Computed values

monoclinic HfO2 in P21/c, S on O's site next to W on Hf's site, charge -1, spin 3/2, on the O site with 3 Hf at a mean 2.08 Å, about C1 symmetry, nucleus: Hf with 7 O at 2.05 to 2.31 Å, 3.13 Å from the atom with the most spin by PBEsol on HSE06 geometries (remark: hardly checked against measurements for such a metal; the isotropic part lacks core polarization) -> Hf-177 isotropic HFCC 7.58 MHz, ¹⁷⁷Hf dipolar HFC A_dip (A∥ = A_iso + 2A_dip) -0.12 MHz